anatase titania, Ni_Ti defect, charge -2, spin 1, about D2d symmetry, nucleus: Ti with 6 O at 1.83 to 2.00 Å, 3.74 Å from the atom with the most spin, mean of 4 alike | r2SCAN on HSE06 geometries (remark: not checked against measurements) | nuclear quadrupole coupling constant CQ of ⁴⁷Ti -21.8 MHz
tetragonal STO, W_Ti defect, charge +1, spin 1/2, about C1 symmetry, nucleus: Ti with 6 O at 1.88 to 2.03 Å, 3.95 Å from the atom with the most spin | r2SCAN on HSE06 geometries (remark: not checked against measurements; some of the distortion may be the host's own) | nuclear quadrupole coupling constant CQ of ⁴⁷Ti -3.45 MHz